We ran r2SCAN on AsNO [#24] and found that its lowest zone-centre optic mode frequency (negative when imaginary) is 187.8 cm^-1, its isotropic average of the lattice thermal conductivity tensor at 300 K is 27.93 W/(m·K) and its Tr(κL)/3 at 300 K with zero isotopic mass variance is 27.95 W/(m·K).

We ran PBEsol on PbZn4S2Se3 [#160] (lattice parameters set to HgZn4S2Se3 values) and found that its lowest zone-centre optic mode frequency (negative when imaginary) is -31.41 cm^-1.

When Ti6C [P-31m] (on the lattice of Ti6N) is calculated with r2SCAN, the lowest zone-centre optic mode frequency (negative when imaginary) is 138.9 cm^-1.

When zirconium telluride (ZrTe) [#129] ((001) in-plane biaxial strain of +2.4%) is calculated with optB88-vdW (remark: doubtful), the lowest zone-centre optic mode frequency (negative when imaginary) is 39.01 cm^-1.

When barium zirconium lead oxide (Ba2ZrPbO6) [#225] is calculated with r2SCAN, the lowest zone-centre optic mode frequency (negative when imaginary) is -78.69 cm^-1, the ⟨ε∞⟩ is 4.730, the direction-averaged n(0) is 2.175 and the signed birefringence (nε − nω) is 0.000.

When Hf2TiTaN [P4/mmm] is calculated with HSE06, the lowest zone-centre optic mode frequency (negative when imaginary) is 118.9 cm^-1.

When PbMg4S3Se2 [#12] is calculated with PET-OMat-S (machine-learned potential), the lowest zone-centre optic mode frequency (negative when imaginary) is 52.95 cm^-1.

We ran vdW-DF3-opt2 on strontium ruthenium oxide (SrRu2O6) [#162] (applied [1-100]–[0001] shear of +0.75%) and found that its lowest zone-centre optic mode frequency (negative when imaginary) is 101.3 cm^-1.

When intermetallic V6RhGa [#200] is calculated with PET-OMat-S (machine-learned potential), the lowest zone-centre optic mode frequency (negative when imaginary) is 132.6 cm^-1.

When ordered HgS0.75Se0.25 [#139] is calculated with PBEsol, the lowest zone-centre optic mode frequency (negative when imaginary) is 41.61 cm^-1.

When rhombohedral BaTiO3 [R3m] (+2.25% uniaxial strain along [11-20], other dimensions held) is calculated with PBEsol, the lowest zone-centre optic mode frequency (negative when imaginary) is 144.2 cm^-1, the ⟨ε∞⟩ is 5.831 and the direction-averaged n(0) is 2.415. In the lab, unstrained BaTiO3 (P4mm) shows an electronic permittivity of 5.4 and a refractive index of 2.365 (at 546 nm).

We ran PBEsol on Al3BP3N [#25] and found that its lowest zone-centre optic mode frequency (negative when imaginary) is -563.2 cm^-1.

We ran BLYP on CuBC4N4 [P-43m] and found that its lowest zone-centre optic mode frequency (negative when imaginary) is 88.13 cm^-1, its ⟨ε∞⟩ is 3.035, its direction-averaged n(0) is 1.742 and its signed birefringence (nε − nω) is 0.000.

When KSeO4 [#2] is calculated with HISS, the lowest zone-centre optic mode frequency (negative when imaginary) is 63.83 cm^-1.

When AlBAs2 [#160] ((0001) in-plane biaxial strain of -1%) is calculated with PBEsol, the lowest zone-centre optic mode frequency (negative when imaginary) is 83.66 cm^-1, the isotropic average of the lattice thermal conductivity tensor at 300 K is 58.28 W/(m·K), the κ_lat ⊥ c at 300 K is 63.63 W/(m·K), the c-axis phonon thermal conductivity κph at T = 300 K is 47.59 W/(m·K) and the Tr(κL)/3 at 300 K with zero isotopic mass variance is 58.80 W/(m·K).

When rubidium cerium sulfide (RbCeS2) [#166] is calculated with r2SCAN, the lowest zone-centre optic mode frequency (negative when imaginary) is 69.79 cm^-1.